{"formula": "C interstitial at the coincidence-site-lattice interface between NiAl(110) and Si-terminated 3C-SiC(111)", "case": "one solute atom per 1.16 nm², matched at 10:14 surface cells, rotated by 10.9°, SiC strained by 1.4% and -0.6%", "xc": "DFT-PBEsol", "remark": "the same calculation in r2SCAN missed its lab check; an idealized interface, with no sites tried inside the SiC; includes a transfer of charge that parted faces wouldn't have", "Rice-Wang change in the work of separation per solute atom (negative if embrittling) (solute on the SiC fracture surface) [eV]": -0.70}
{"formula": "Pb at the fcc Cu Σ5 (310)[001] symmetric tilt GB", "case": "one solute atom per 0.81 nm²", "xc": "DFT-r2SCAN", "remark": "only its sign was checked against measurements", "Rice-Wang change in the work of separation per solute atom (negative if embrittling) (solute left where the cleavage finds it) [eV]": -1.01, "change in the work of separation per area (solute left where the cleavage finds it) [J/m²]": -0.20}
{"formula": "H segregant at the Ti-terminated Ru(0001)/TiN(111) coincidence interface", "case": "one solute atom per 1.01 nm², matched at 16:13 surface cells, rotated by 13.9°, TiN strained by 0.3% and 0.3%", "xc": "DFT-r2SCAN", "remark": "this method missed its lab check; an idealized interface, with no sites tried inside the TiN; the conductor would break within itself first", "Rice-Wang change in the work of separation per solute atom (negative if embrittling) (solute on the TiN fracture surface) [eV]": -1.13, "change in the work of separation per area (solute on the TiN fracture surface) [J/m²]": -0.18}
{"formula": "Mn substituting for Al at the Σ3 (112)[1-10] symmetric tilt grain boundary in CsCl-type NiAl", "case": "one solute atom per 0.80 nm²", "xc": "RPBE", "remark": "not checked against measurements", "Rice-Wang change in the work of separation per solute atom (negative if embrittling) (solute at its most stable site on either fracture surface) [eV]": 0.11}
{"formula": "tin at the Σ13 (510)[001] symmetric tilt boundary of body-centered cubic Mo", "case": "one solute atom per 0.76 nm²", "xc": "DFT-r2SCAN", "remark": "only its sign was checked against measurements", "Rice-Wang change in the work of separation per solute atom (negative if embrittling) (solute left where the cleavage finds it) [eV]": -1.65, "change in the work of separation per area (solute left where the cleavage finds it) [J/m²]": -0.35}
{"formula": "S_Ti at the (113) twin boundary in C54 TiSi2", "case": "one solute atom per 0.72 nm², with a the shortest axis and c the longest", "xc": "RPBE", "remark": "not checked against measurements; the fracture surfaces are metastable", "Rice-Wang change in the work of separation per solute atom (negative if embrittling) (solute at its most stable site on either fracture surface) [eV]": -2.61}
{"formula": "Cl substituting for Si at the coincidence interface of B20 CoSi(001) with bcc Ta(110)", "case": "one solute atom per 1.15 nm², matched at 6:15 surface cells, rotated by 1°, Ta strained by 2.7% and -3.2%", "xc": "RPBE", "remark": "the same calculation in r2SCAN missed its lab check; an idealized interface, with no sites tried inside the Ta; the interface was relaxed in a higher electronic state; the host has moments that may be an artifact; the conductor would break within itself first", "Rice-Wang change in the work of separation per solute atom (negative if embrittling) (solute on the Ta fracture surface) [eV]": -3.07}
{"formula": "Ti at the coincidence interface of Ru(0001) with β-Si3N4(0001)", "case": "one solute atom per 1.58 nm², matched at 25:3 surface cells, rotated by 30°, Si3N4 strained by 2.6% and 2.6%", "xc": "DFT-PBEsol", "remark": "the same calculation in r2SCAN missed its lab check; an idealized interface, with no sites tried inside the Si3N4", "Rice-Wang change in the work of separation per solute atom (negative if embrittling) (solute on the Ru fracture surface) [eV]": 0.64}